Compound & Case & Functional & Remark & Result \\
\hline
H-terminated Si(001)-(2×1) except at the reaction site & reaction NH3(g) → NH2* + H* (dissociative adsorption) at neighbouring atoms of two dimers in one row (bare Si and bare Si), surface cell area 2.36 nm² & r²SCAN+rVV10 & not checked against measurements & E_ads of the unreacted molecule (negative = bound) -1.33 eV; energy of reaction, from isolated reactants to product -2.51 eV \\
H-covered, 2×2-reconstructed InP(001) surface & reaction SiH4(g) + H* → SiH3* + H2(g) (exchange with a surface group; the molecule's H atom bonds to the surface group's H atom, and the rest of the molecule stays on the surface) at a surface P atom, one H per dimer, 1.39 nm² cell & r²SCAN+rVV10 & not checked against measurements & E_ads of the unreacted molecule (negative = bound) -0.29 eV; reaction energy after desorption of the gaseous product, relative to the separated reactants 0.31 eV; reaction energy to the adsorbed product state, referenced to the separated reactants, before desorption 0.28 eV; desorption energy of the gaseous product 0.03 eV \\
H-terminated Si(001)-(2×1) except at the reaction site & reaction Si2H6(g) → SiH3* + SiH3* (dissociative adsorption) at neighbouring atoms of two dimers in one row (bare Ge and bare Ge), surface cell area 2.36 nm² & RPBE//r²SCAN+rVV10 & not checked against measurements & E_ads of the unreacted molecule (negative = bound) 0.33 eV; energy of reaction, from isolated reactants to product -1.64 eV \\
otherwise H-saturated Ge(110) & reaction SiHCl3(g) → SiHCl2* + Cl* (dissociative adsorption) at two bonded surface atoms (bare Ge and bare Ge), surface cell area 1.36 nm² & HSE06-D3(BJ)//r²SCAN+rVV10 & not checked against measurements & E_ads of the unreacted molecule (negative = bound) -0.52 eV; energy of reaction, from isolated reactants to product -1.84 eV \\
α-cristobalite SiO2(101) with 4.9 single silanols per nm² & reaction O-WF5* + AlHMe2 → O-WHF4* + AlMe2F (ligand swap with a co-reactant; following O-H* + WF6 → O-WF5* + HF; the grafted W is bonded to one O of the surface), 1.63 nm² cell & rev-vdW-DF2//r²SCAN+rVV10 & not checked against measurements & E_ads of the unreacted molecule (negative = bound) -1.20 eV; reaction energy after desorption of the gaseous product, relative to the separated reactants -0.30 eV; overall reaction energy at the best site found, separated reactants to separated products -0.30 eV; reaction energy to the adsorbed product state, referenced to the separated reactants, before desorption -1.62 eV; desorption energy of the gaseous product 1.32 eV \\
β-phase Si3N4(0001) with surface group densities of 6.0 nm⁻² (NH2) and 6.0 nm⁻² (NH) & reaction N-H* + AlCl3 → N-AlCl2* + HCl (first ligand exchange), surface cell area 1.50 nm² & rev-vdW-DF2//r²SCAN+rVV10 & not checked against measurements & E_ads of the unreacted molecule (negative = bound) -2.18 eV; reaction energy after desorption of the gaseous product, relative to the separated reactants -0.53 eV; overall reaction energy at the best site found, separated reactants to separated products -0.79 eV; reaction energy to the adsorbed product state, referenced to the separated reactants, before desorption -0.93 eV; desorption energy of the gaseous product 0.40 eV \\
clean GaAs(001)-β2(2×4) & reaction Al(CH3)3(g) → Al(CH3)2* + CH3* (dissociative adsorption; Al(CH3)2 goes to the As atom and CH3 to the Ga atom) at a threefold atom at the trench's edge and the dimer atom that it bears (bare Ga and bare As), 2.55 nm² cell & ωB97M-V//r²SCAN+rVV10 & not checked against measurements & E_ads of the unreacted molecule (negative = bound) -1.21 eV; energy of reaction, from isolated reactants to product -1.29 eV \\
clean (001) surface of anatase TiO2 & etch step CH3F(g) → CH3 (on 1 O) + F (on 1 Ti) (CH3F breaking its C-F bond), surface unit cell of 1.28 nm² & r²SCAN+rVV10 & not checked against measurements & adsorption energy E_ads prior to reaction, with negative values for exothermic adsorption -0.71 eV; reaction energy referenced to the separated reactants -2.58 eV \\
six-coordinate site of α-AlF3(01-12) & ligand transfer F* + Hacac → acac* + HF, which hands acac to a top Al atom (originally bonded to 6 F), surface unit cell of 1.92 nm² & ωB97M-V//r²SCAN+rVV10 & not checked against measurements & adsorption energy E_ads prior to reaction, with negative values for exothermic adsorption -2.38 eV; reaction energy to the adsorbed products, referenced to the separated reactants, excluding desorption -2.27 eV; reaction energy with the surface in its lowest-energy configuration found, separated reactants to separated products -1.33 eV \\
otherwise H-terminated 4H-SiC(000-1) with bilayer steps & reaction NH3(g) → NH2* + H* (dissociative adsorption) at two neighbouring atoms of a step's edge (bare Si and bare Si), surface cell area 2.62 nm² & RPBE//r²SCAN+rVV10 & not checked against measurements; a structure isn't fully relaxed; its electronic state is in doubt & E_ads of the unreacted molecule (negative = bound) -0.62 eV; energy of reaction, from isolated reactants to product -2.78 eV \\
hydroxylated m-HfO2(-111) with 2.3 terminal and 2.3 bridging OH groups per nm² & reaction O-Hf(NEtMe)3* + O3 → O-Hf(NEtMe)2(NMeCHMe-OOOH)* (oxidant's insertion; following O-H* + Hf(NEtMe)4 → O-Hf(NEtMe)3* + HNEtMe; the grafted Hf is bonded to two O of the surface), surface cell area 1.31 nm² & rev-vdW-DF2//r²SCAN+rVV10 & not checked against measurements; an electron probably moves on adsorption; its electronic state is in doubt; other bonds change too; the surface has already gained unpaired spins & E_ads of the unreacted molecule (negative = bound) -1.34 eV \\
β-phase ZrF4(100) & ligand transfer F* + AlH(CH3)2 → H* + AlF(CH3)2, which hands H to a top Zr atom (originally bonded to 6 F), surface unit cell of 1.54 nm² & rev-vdW-DF2//r²SCAN+rVV10 & not checked against measurements & adsorption energy E_ads prior to reaction, with negative values for exothermic adsorption -1.49 eV; ΔEr from isolated reactants to desorbed products 0.55 eV; reaction energy to the adsorbed products, referenced to the separated reactants, excluding desorption -1.20 eV; product desorption energy 1.75 eV \\
clean Ge(001)-2×1 & reaction PH3(g) → PH2* + H* (dissociative adsorption; PH2 goes to the Ge atom and H to the P atom) at the two atoms of one dimer (bare Ge and bare P), 2.56 nm² cell & RPBE//r²SCAN+rVV10 & not checked against measurements; the adsorbed state is at another site & E_ads of the unreacted molecule (negative = bound) -0.53 eV \\